DFT results

Crystal & System & Method & Remark & Result \\
\hline
a Si dangling bond (backed by one Ge, one O and one Si) near the interface of HfO2/SiO2 on Si0.75Ge0.25(001) strained to Si & 0.6 Å into the Si0.75Ge0.25 from interface 1, the upper (001) face of Si0.75Ge0.25 against SiO2, total charge 0, reaction: Si-F + H2O → Si-OH + HF & HISS + transition-state theory with a kT/h prefactor & one path at one site in one model; the molecule starts bonded to another atom; more than one step, with one saddle converged; not checked against measurements & lg(k$_{f}$/s⁻¹), ZPE-corrected, at 125 °C -30.7; lg(k$_{f}$/s⁻¹), ZPE-corrected, at 400 °C -12.6 \\
missing O atom near the interface of amorphous HfO$_{2}$ with amorphous InGaZn$_{4}$O$_{7}$ & 6.7 Å into the amorphous InGaZn4O7 from interface 1, total charge +1, reaction: H in the O vacancy → the vacancy + H on a nearby anion & r2SCAN + transition-state theory with a kT/h prefactor & one path at one site in one model; not checked against measurements & lg(k$_{f}$/s⁻¹), ZPE-corrected, at 125 °C 1.3; lg(k$_{f}$/s⁻¹), ZPE-corrected, at 400 °C 6.3 \\
O vacancy near the interface of a-Al$_{2}$O$_{3}$ on In$_{2}$O$_{3}$(001) in the bixbyite (Ia-3) structure & 5.2 Å into the amorphous Al2O3 from interface 1, total charge +2, reaction: H in the O vacancy + H on a nearby anion → the vacancy + H2 & HSE06 + transition-state theory with a kT/h prefactor & one path at one site in one model; not checked against measurements & lg(k$_{f}$/s⁻¹), ZPE-corrected, at 125 °C 5.8; lg(k$_{f}$/s⁻¹), ZPE-corrected, at 400 °C 8.9; log10 k_−1 (k_−1 in s⁻¹, reverse step, ZPE-corrected) at 125 °C 9.7; log10 k_−1 (k_−1 in s⁻¹, reverse step, ZPE-corrected) at 400 °C 11.2 \\
an O vacancy near the interface of orthorhombic Hf0.5Zr0.5O2(100) on amorphous SiO2 & 1.8 Å into the amorphous SiO2 from interface 1, total charge 0, reaction: Si-Si + H2O → Si-OH + H-Si & RPBE + transition-state theory with a kT/h prefactor & one path at one site in one model; the bonds that change differ from those named; not checked against measurements & lg(k$_{f}$/s⁻¹), ZPE-corrected, at 125 °C -13.4; lg(k$_{f}$/s⁻¹), ZPE-corrected, at 400 °C -2.4; log10 k_−1 (k_−1 in s⁻¹, reverse step, ZPE-corrected) at 125 °C -4.5; log10 k_−1 (k_−1 in s⁻¹, reverse step, ZPE-corrected) at 400 °C 2.9 \\
an O vacancy near the interface of amorphous HfO2 on amorphous InGa3Zn2O8 & 6.3 Å into the amorphous InGa3Zn2O8 from interface 2, total charge +2, reaction: H in the O vacancy + H on a nearby anion → the vacancy + H2 & HISS + transition-state theory with a kT/h prefactor & one path at one site in one model; an end point may not be fully relaxed; may include a change elsewhere in the stack; not checked against measurements & lg(k$_{f}$/s⁻¹), ZPE-corrected, at 125 °C -17.6; lg(k$_{f}$/s⁻¹), ZPE-corrected, at 400 °C -4.9; log10 k_−1 (k_−1 in s⁻¹, reverse step, ZPE-corrected) at 125 °C 9.7; log10 k_−1 (k_−1 in s⁻¹, reverse step, ZPE-corrected) at 400 °C 11.2 \\
near-interface N dangling bond with two Si back bonds for Si$_{3}$N$_{4}$ on polar-oriented GaN & 1.8 Å into the amorphous Si3N4 from interface 2, the N face, (000-1), of GaN against Si3N4, total charge +1, reaction: among the atoms of N-H + H on an anion, a step that breaks N-H, N-Si and N-H and forms N-H, N-Si and N-H & HISS + transition-state theory with a kT/h prefactor & one path at one site in one model; a more direct path may be much lower; more than one step, with one saddle converged; not checked against measurements & lg(k$_{f}$/s⁻¹), ZPE-corrected, at 125 °C -10.8; lg(k$_{f}$/s⁻¹), ZPE-corrected, at 400 °C -0.9; log10 k_−1 (k_−1 in s⁻¹, reverse step, ZPE-corrected) at 125 °C -20.8; log10 k_−1 (k_−1 in s⁻¹, reverse step, ZPE-corrected) at 400 °C -6.8 \\
Si dangling bond backed by two O and one Si near the SiO$_{2}$/Si(001) interface (model 2) & 0.9 Å into the amorphous SiO2 from interface 1, total charge 0, reaction: Si• + HCl → Si-Cl + H & r2SCAN+rVV10 + transition-state theory with a kT/h prefactor & one path at one site in one model; a route with other bond changes is lower; not checked against measurements & lg(k$_{f}$/s⁻¹), ZPE-corrected, at 125 °C 7.3; lg(k$_{f}$/s⁻¹), ZPE-corrected, at 400 °C 9.8; log10 k_−1 (k_−1 in s⁻¹, reverse step, ZPE-corrected) at 125 °C 7.6; log10 k_−1 (k_−1 in s⁻¹, reverse step, ZPE-corrected) at 400 °C 10.0 \\
Si DB (Si_3 back-bonded) near SiO$_{2}$/Si$_{0.75}$Ge$_{0.25}$(001), with Si$_{0.75}$Ge$_{0.25}$ strained to Si & 0.8 Å into the Si0.75Ge0.25 from interface 2, total charge 0, reaction: Si-H → bare Si + H in a nearby bond & r2SCAN + transition-state theory with a kT/h prefactor & one path at one site in one model; the same calculation in HSE06 missed its lab check & lg(k$_{f}$/s⁻¹), ZPE-corrected, at 125 °C -15.8; lg(k$_{f}$/s⁻¹), ZPE-corrected, at 400 °C -3.9 \\
a regular O atom near the interface of amorphous SiO2 on amorphous InGaZnO4 (model 2) & 2.9 Å into the amorphous SiO2 from interface 1, total charge +1, reaction: O-H → H on another O, sought towards the channel's middle & r2SCAN + transition-state theory with a kT/h prefactor & one path at one site in one model; may include a change elsewhere in the stack; more than one step, with one saddle converged; not checked against measurements & lg(k$_{f}$/s⁻¹), ZPE-corrected, at 125 °C 6.5; lg(k$_{f}$/s⁻¹), ZPE-corrected, at 400 °C 9.3; log10 k_−1 (k_−1 in s⁻¹, reverse step, ZPE-corrected) at 125 °C -21.5; log10 k_−1 (k_−1 in s⁻¹, reverse step, ZPE-corrected) at 400 °C -7.2 \\
Si dangling bond (three C back-bonds) near the nitrided SiO$_{2}$/4H-SiC(0001) and (000-1) interfaces & 0.7 Å into the 4H-SiC from interface 1, the Si face, (0001), of 4H-SiC against nitrided SiO2, total charge 0, reaction: Si-H + H2O → Si-OH + H2 & HSE06 + transition-state theory with a kT/h prefactor & one path at one site in one model; not checked against measurements & lg(k$_{f}$/s⁻¹), ZPE-corrected, at 125 °C -3.3; lg(k$_{f}$/s⁻¹), ZPE-corrected, at 400 °C 3.6; log10 k_−1 (k_−1 in s⁻¹, reverse step, ZPE-corrected) at 125 °C -21.7; log10 k_−1 (k_−1 in s⁻¹, reverse step, ZPE-corrected) at 400 °C -7.3 \\
a Si dangling bond (backed by one Ge, one O and one Si) near the interface of HfO2/SiO2 on Si0.5Ge0.5(001) strained to Si & 0.7 Å into the Si0.5Ge0.5 from interface 1, the upper (001) face of Si0.5Ge0.5 against SiO2, total charge 0, reaction: Si• + H2O → Si-OH + H & HISS + transition-state theory with a kT/h prefactor & one path at one site in one model; the molecule starts bonded to another atom; the released atom ends up bonded, not free; not checked against measurements & lg(k$_{f}$/s⁻¹), ZPE-corrected, at 125 °C -15.7; lg(k$_{f}$/s⁻¹), ZPE-corrected, at 400 °C -3.8 \\
non-defect O atom near the interface of a-InGaZn$_{4}$O$_{7}$ with an a-Al$_{2}$O$_{3}$ overlayer & 1.0 Å into the amorphous InGaZn4O7 from interface 1, total charge +1, reaction: among the atoms of O-H, a step that breaks Zn-O and O-H and forms In-O and O-H & r2SCAN + transition-state theory with a kT/h prefactor & one path at one site in one model; a more direct path may be much lower; not checked against measurements & lg(k$_{f}$/s⁻¹), ZPE-corrected, at 125 °C 6.2; lg(k$_{f}$/s⁻¹), ZPE-corrected, at 400 °C 9.2 \\